First-principles data

[r²SCAN on r²SCAN+rVV10 geometries] free-standing (-111) slab of monoclinic (P21/c) ZrO2 with 6 cation layers, clean surfaces, 1 Be substituting for Zr and 1 O vacancy per 44 Å² cell, dopants in the subsurface (second) cation layer (remark: not checked against measurements; includes a lasting rearrangement of the host; includes a move of the O vacancy to the surface): solution energy (taking up wurtzite BeO and giving off monoclinic ZrO2) = 2.408 eV per Be, change on doping in the vacuum-level step (face near the dopants minus far face) = -0.27 eV
[r²SCAN+rVV10] unsupported 6-cation-layer (001) slab cleaved from ferroelectric o-Hf0.5Zr0.5O2 (Pca21), polar axis ∥ c, Hf–Zr alternating planes, 1×2 cell, 2(OH⁻ on +P face + H⁺ on −P face), 1 Be on Hf and 1 V_O per 53 Å² cell, dopants at the +P surface, in its outermost cation layer (remark: not checked against measurements; includes a lasting rearrangement of the host): solution energy (taking up wurtzite BeO and giving off monoclinic HfO2) = 0.797 eV per Be
[r²SCAN+rVV10] I41/amd TiO2 (anatase) as a freestanding (101) slab 6 cation layers thick, 2×1 cell, bare faces, 1 beryllium in place of titanium and 1 oxygen vacancy per 39 Å² cell, dopants in the first cation layer from the surface (remark: not checked against measurements): solution energy (taking up wurtzite BeO and giving off rutile TiO2) = 1.336 eV per Be, change on doping in the vacuum-level step (face near the dopants minus far face) = 0.14 eV